| formula | space group | functional | average electron effective mass [m₀] |
|---|---|---|---|
| rhombohedral CaMn3Cl8 | R-3m | r²SCAN+U+rVV10 | 2.40 |